Calculated properties

WC run on Nb3MoRu2 (P4/mmm), +1.5% uniaxial strain along [001] finished: R at 589 nm = 65.73 %, index of refraction at 589 nm = 4.104, k at 589 nm = 4.674, index of refraction at 193 nm = 0.867, k at 193 nm = 2.989
MACE-MPA-0 (machine-learned potential) run on LiLa2AgO2Se2 (P-4m2, No. 115) finished: single-crystal elastic constant C44 = 28.31 GPa, ν (Hill average) = 0.294, longitudinal wave velocity of the polycrystalline aggregate = 4.307 km/s, transverse sound velocity vt of the polycrystalline aggregate = 2.326 km/s, Debye temperature (elastic) = 286.6 K
r2SCAN run on AuAgSn4 (Imma) finished: density of states within about 0.4 eV of the Fermi energy = 0.406 states/eV per atom
PBEsol run on Sc2PdCu (P4/mmm) finished: bulk modulus = 110 GPa
SG4 run on C7H3ClN2O2 (P-1, No. 2), +0.8% uniaxial deformation along [010] finished: calculated band gap = 2.67 eV
PBEsol run on Sc3S2 (R-3m, No. 166), (10-10) biaxial strain, ε∥ = -4.5%, ε⊥ = 0 finished: density of states within about 0.2 eV of the Fermi energy = 0.892 states/eV per atom, elastic strain energy = 59.84 meV per atom, mean biaxial stress (tension positive) = -12.24 GPa
PBEsol run on CaB2O4 (I4/m) finished: Debye temperature (elastic) = 609.9 K
HSE06+BSE run on wolframite indium niobate, (001) biaxial strain, ε∥ = +2%, ε⊥ = 0 finished: binding energy of the lowest Q = 0 exciton = 0.492 eV, lowest optically allowed excitonic transition energy = 4.378 eV, n at 589 nm including e–h interaction = 2.323
PBEsol run on CoTi2Cu2 (P-3m1, No. 164) finished: density of states within about 0.2 eV of the Fermi energy = 1.069 states/eV per atom, spin polarisation of the electronic states near the Fermi level = -9.52 %, largest atomic spin magnetic moment = 0.441 μB
r2SCAN run on Cd4GeTe5 (R-3m, No. 166), at the lattice parameters of Cd4SnTe5 finished: density of states within about 0.2 eV of the Fermi energy = 0.226 states/eV per atom
AM05 run on Zr3PbO (Cmcm, No. 63) (remark: doubtful: it includes the strain energy of another functional's geometry) finished: E_form = -1.21 eV per atom
HSEsol run on In5AlP4As2 (P3m1) finished: calculated band gap = 0.97 eV